DFT results

Q: What does r²SCAN+rVV10 give for TlAlS<sub>2</sub> (C2/c)?
A: The elastic tensor component C<sub>11</sub> is 58.5 GPa, the elastic tensor component C<sub>12</sub> is 34.2 GPa, the elastic tensor component C<sub>13</sub> is 28.2 GPa, the elastic tensor component C<sub>22</sub> is 58.3 GPa, the elastic tensor component C<sub>23</sub> is 28.1 GPa and the elastic tensor component C<sub>33</sub> is 62.1 GPa.

Task: estimate the r²SCAN+rVV10 shifted to the HSE06 gap result for XeF<sub>2</sub> (I4/mmm).
Answer: refractive index at 589 nm (E ⊥ c) 1.51 and refractive index along the c axis at 589 nm 2.16

Task: estimate the DFT (r2SCAN) result for Pt<sub>4</sub>Cu<sub>3</sub>Zn (I4/mmm).
Answer: elastic tensor component C<sub>11</sub> 291 GPa, elastic tensor component C<sub>12</sub> 174 GPa, elastic tensor component C<sub>13</sub> 187 GPa, elastic tensor component C<sub>33</sub> 229 GPa, elastic tensor component C<sub>44</sub> 98.7 GPa and elastic tensor component C<sub>66</sub> 96.9 GPa

Task: estimate the DFT (r2SCAN) result for TiMoIr6 (No. 187).
Answer: formation energy per atom -0.6 eV per atom

Q: What does DFT (r2SCAN) give for Ba<sub>4</sub>SnBi (I4<sub>1</sub>/amd)?
A: The shear elastic modulus is 10.1 GPa, the E is 26.4 GPa, the Poisson's ratio ν is 0.30, the D<sub>calc</sub> is 4.91 g/cm3, the bulk modulus is 22.2 GPa and the Ranganathan–Ostoja-Starzewski anisotropy index is 0.91.

Q: What does DFT (r2SCAN) give for Au<sub>2</sub>InGa (C2/m)?
A: The density of states at the Fermi energy is 0.32 per eV per atom.

Task: estimate the r²SCAN+rVV10 result for RbAlP<sub>2</sub>Se<sub>7</sub> (C2).
Answer: CB effective mass m<sub>e</sub>* at 17° from the a* direction 0.30 m_e, electron effective mass along the b axis 0.96 m_e and electron effective mass m<sub>e</sub>* at 17° from c 3.5 m_e

Q: What does DFT (r2SCAN) give for BaCa(CO3)2 (P321)?
A: The absolute value of the nuclear quadrupole coupling constant of calcium is 1.20 MHz and the highest ν<sub>NQR</sub>(Ca) is 0.239 MHz.

Task: estimate the DFT (r2SCAN) result for BaPbCd<sub>2</sub>F<sub>8</sub> (I-4m2).
Answer: conduction-band effective mass parallel to the ab plane 2.9 m_e and electron effective mass along [001] 2.2 m_e

Q: What does DFT (r2SCAN) give for SrRh2Ga5 (Immm)?
A: The width of the energy range where the principal components of Re ε differ in sign is 0.00 eV and the interband ε<sub>2</sub> averaged over 800–2500 nm is 36.

Task: estimate the DFT (r2SCAN) result for Ba2MgAu3In4 (P-4m2).
Answer: atomic volume 27 Å³/atom

Task: estimate the r²SCAN + SOC result for Na<sub>2</sub>UN<sub>3</sub> (C2/m).
Answer: E<sub>g</sub> (r2SCAN+SOC) 0.25 eV

Task: estimate the DFT (r2SCAN) result for CaScPt<sub>2</sub>Zn<sub>2</sub> (P-3m1).
Answer: ρλ along the worst axis 17.8 ×10⁻¹⁶ Ω m²

Q: What does r²SCAN+U give for LiMo<sub>2</sub>O<sub>4</sub> (C2/c)?
A: The magnetization M is 0.0 Bohr magnetons per atom.

Q: What does DFT (r2SCAN) give for PdAu<sub>2</sub>Ge<sub>4</sub> (P2/m)?
A: The ε<sub>2</sub> at 0.5 eV excluding the intraband (Drude) term is 66, the ε<sub>2</sub> at 0.75 eV excluding the intraband (Drude) term is 57, the ε<sub>2</sub> at 1 eV excluding the intraband (Drude) term is 40, the ε<sub>2</sub> at 1.25 eV excluding the intraband (Drude) term is 33, the ε<sub>2</sub> at 1.5 eV excluding the intraband (Drude) term is 33 and the ε<sub>2</sub> at 2 eV excluding the intraband (Drude) term is 25.

Task: estimate the r²SCAN+U shifted to the HSE06 gap result for C-type VP3O9 (Cc).
Answer: b-axis refractive index at 589 nm 1.64, refractive index along the c axis at 589 nm 1.66 and refractive index n at 589 nm for polarisation normal to (100) 1.67

Q: What does DFT (r2SCAN) give for Sr8RhAgAu2 (P2/m)?
A: The K<sub>0</sub> is 22 GPa.

Task: estimate the DFT (r2SCAN) result for Ca<sub>2</sub>Mg<sub>2</sub>Cu<sub>3</sub> (C2/m).
Answer: ρλ along the worst axis 22.4 ×10⁻¹⁶ Ω m²

Task: estimate the r²SCAN+rVV10 result for K<sub>2</sub>HgPt(CN)<sub>6</sub>·2H<sub>2</sub>O (P2<sub>1</sub>/c).
Answer: energy offset between the first and second valence bands 0.00 eV

Task: estimate the DFT (r2SCAN) result for Sr3Mn2N4 (Pnna).
Answer: elastic tensor component C<sub>44</sub> 24.4 GPa, elastic tensor component C<sub>55</sub> 43.8 GPa and elastic tensor component C<sub>66</sub> 43.9 GPa

Task: estimate the r²SCAN+rVV10 result for CeAg2Se3 (No. 11).
Answer: ΔE<sub>hull</sub> 69 meV/atom, atomisation energy per atom 4.08 eV per atom and D<sub>calc</sub> 6.85 g/cm3

Task: estimate the r²SCAN+rVV10 result for Ba7SrPd3 (Cm).
Answer: Drude plasma frequency 1.65 eV, rms Fermi velocity ⟨v_F²⟩^(1/2) 3.29 ×10⁵ m/s, interconnect figure of merit ρλ 62.9 ×10⁻¹⁶ Ω m², minimum plasma energy ħω_p 1.52 eV, largest principal plasma frequency 1.74 eV and figure of merit ρλ along the optimal transport axis 57.3 ×10⁻¹⁶ Ω m²

Task: estimate the r²SCAN+rVV10 result for Li4Ba2TlBi3 (P-4m2).
Answer: ⟨V<sub>Bader</sub>⟩(Li) 4.0 Å^3, ⟨V<sub>Bader</sub>⟩(Ba) 30.5 Å^3, ⟨V<sub>Bader</sub>⟩(Tl) 38.9 Å^3 and ⟨V<sub>Bader</sub>⟩(Bi) 54.3 Å^3

Task: estimate the DFT (r2SCAN) result for LiScOS (P21/c).
Answer: average Bader charge of Li 0.89 e, average Bader charge of Sc 1.99 e, average Bader charge of O -1.42 e and average Bader charge of S -1.46 e